First-principles data

| formula | case | theory | remark | result |
|---|---|---|---|---|
| decomposition of surface-bound CF₂C(O)O to surface-bound CFC(O)O and fluorine adatom on Ir(100) | - | optB88-vdW//rev-vdW-DF2 | the same calculation in rev-vdW-DF2 missed its lab check | reaction barrier measured from the adsorbed reactant 0.57 eV |
| the reaction MoO2(acac)2* → MoO(acac)2* + O* on Mo(321) precovered with 5.4 CO per nm² | 1.67 nm² cell, acac: acetylacetonate | RPBE//rev-vdW-DF2 | the surface itself rearranges; the layer rearranges into a higher form than its reference, and a lower one may exist | reaction barrier measured from the adsorbed reactant 0.29 eV; E_a,app (from the gas-phase reactant) -0.88 eV |
| reaction Rh(MeCp)(chd)* → Rh(cyclo[C(CH2)CHCHCHCH])(chd)* + H* on Rh(111) precovered with 7.6 O per nm² | 1.57 nm² cell, chd: 1,3-cyclohexadiene | optB88-vdW//rev-vdW-DF2 | the same calculation in rev-vdW-DF2 missed its lab check on clean surfaces' barriers; includes a transfer of charge that depends on the cell, and is probably overstated; the layer has a lower arrangement that the search missed; the barrier may be too high, as the path starts above the reactants' lowest state; the layer rearranges into a higher form than its reference, and a lower one may exist; the search may have missed a lower arrangement of the layer | reaction barrier measured from the adsorbed reactant 1.19 eV |
| the reaction CH3OH* → CH3* + OH* on Ru(10-15) precovered with 2.4 Me-amd per nm² | 1.69 nm² cell, Me-amd: N,N'-dimethylacetamidinate | r2SCAN+rVV10//rev-vdW-DF2 | the same calculation in rev-vdW-DF2 missed its lab check on clean surfaces' barriers | reaction barrier measured from the adsorbed reactant 1.39 eV; activation barrier for the back reaction starting from separately adsorbed products 2.37 eV; E_a,app (from the gas-phase reactant) 0.55 eV |